With HSE06, we obtain for Hf replacing Fe (Hf_Fe) in Heusler Co2FeSi (substituted fraction x = 1/8) a density of states within about 0.4 eV of the Fermi level of 0.137 states/eV per atom, a spin polarisation near the Fermi level of 99.46 %, a net spin moment of the cell of 44 μB and a largest spin moment on one atom of 3.325 μB.
With HSE06, we obtain for Y4AsP2Sb (space group Cmmm) a density of states within about 0.4 eV of the Fermi level of 0.070 states/eV per atom.
Calculations on a neutral Te vacancy (V_Te) (site 2 of 2) in Y6Sb2AsTe3 (space group P-1) (supercell size: 36 atoms) with WC yield a density of states within about 0.4 eV of the Fermi level of 0.408 states/eV per atom.
Calculations on Ni2Ge (space group P63/mmc) with rev-vdW-DF2 yield a density of states within about 0.4 eV of the Fermi level of 0.574 states/eV per atom.
Calculations on vanadium replacing Hf in HfCuAl2 (space group P4/mmm) (substituted fraction x = 1/8) with HSE06 yield a density of states within about 0.4 eV of the Fermi level of 0.294 states/eV per atom.
With r²SCAN+SOC, we obtain for a neutral Ag vacancy in Hf2AgZn2 (space group P4/mbm) (30-atom cell) a density of states within about 0.4 eV of the Fermi level of 0.591 states/eV per atom.
Calculations on a neutral Au vacancy (V_Au) (site 4 of 5) in PtAu15 (space group P-6m2) (supercell size: 32 atoms) with PBEsol yield a density of states within about 0.4 eV of the Fermi level of 0.324 states/eV per atom.
Calculations on Sn replacing Mg (Sn_Mg) in SrMgIn2Al (space group I-4m2) (substituted fraction x = 1/5) with TM yield a density of states within about 0.4 eV of the Fermi level of 0.321 states/eV per atom.
With PBEsol, we obtain for a neutral Si vacancy (V_Si) (site 2 of 4) in ordered Sn0.6Si0.4 (space group Cm) (supercell size: 30 atoms) a density of states within about 0.4 eV of the Fermi level of 0.259 states/eV per atom.
Calculations on ordered Zr0.25Ti0.75V2 (space group P3m1) with PBEsol yield a density of states within about 0.4 eV of the Fermi level of 1.698 states/eV per atom.
With r²SCAN, we obtain for Se replacing W (Se_W) in WAs2 (space group C2/m) (substituted fraction x = 1/12) a density of states within about 0.4 eV of the Fermi level of 0.361 states/eV per atom.
Calculations on Re substituting for Al (site 2 of 3) in WAl5 (space group P6322) (10% Re) with SCAN yield a density of states within about 0.4 eV of the Fermi level of 0.339 states/eV per atom.
Calculations on a neutral Cu-on-Nb antisite in Nb2MoCu (space group P4/mmm) (32-atom cell) with PBEsol yield a density of states within about 0.4 eV of the Fermi level of 0.763 states/eV per atom.
Calculations on a neutral Zn vacancy (V_Zn) (site 1 of 3) in ordered Mg1.5Zn1.5La (space group R3m) (supercell size: 32 atoms) with r²SCAN yield a density of states within about 0.4 eV of the Fermi level of 0.436 states/eV per atom.
With HISS, we obtain for Zn replacing Cu (Zn_Cu) in NbIrCu4 (space group F-43m) (substituted fraction x = 1/16) a density of states within about 0.4 eV of the Fermi level of 0.274 states/eV per atom.
Calculations on Co3AgAl4 (space group Im-3m) with r²SCAN yield a density of states within about 0.4 eV of the Fermi level of 0.330 states/eV per atom, a spin polarisation near the Fermi level of 6.60 % and a largest spin moment on one atom of 0.919 μB.